{"formula": "decomposition of adsorbed CH₂CH(C)C(CCH)CHC to adsorbed CH₂CHC(CCH)CHC and adsorbed atomic carbon on the Ru(10-15) surface", "xc": "RPBE//rev-vdW-DF2", "remark": "not checked against measurements", "ΔE_rxn (species adsorbed separately) [eV]": -1.13}
{"formula": "c-[CCCH(O)CHCHCH]* → CHCHCHCCCHO* on Mo(110)", "xc": "optB88-vdW//rev-vdW-DF2", "remark": "not checked against measurements", "ΔE_rxn (species adsorbed separately) [eV]": -0.74}